Calculated properties

gaseous C6F5⁻ (singlet, anion of: pentafluorophenyl radical) was studied in ωB97X-D3(BJ), where its algebraically smallest Hirshfeld charge of an individual carbon atom equals -0.35 e, its highest net charge on an individual carbon atom from Hirshfeld population analysis equals -0.01 e, its algebraically smallest Hirshfeld charge of an individual fluorine atom equals -0.13 e and its highest net charge on an individual fluorine atom from Hirshfeld population analysis equals -0.10 e.